DFT results

Compound	Symmetry	System	Method	Remark	Vertical emission energy if radiative (electron capture at charge +1) [eV]	Vertical photoionization energy (electron release from charge 0) [eV]
monoclinic HfO2	#14	Au at the Hf position (Au(Hf)), net spin 0 μB at charge +1 and 1 μB at charge 0, in a metastable form at charge 0	DD-r²SCAN	one charge is never the lowest (negative U); such values missed their lab check	3.20	5.86